ClF<sub>3</sub>H<sub>2</sub>Na<sub>6</sub> [Cm]; r²SCAN; bulk modulus 34 GPa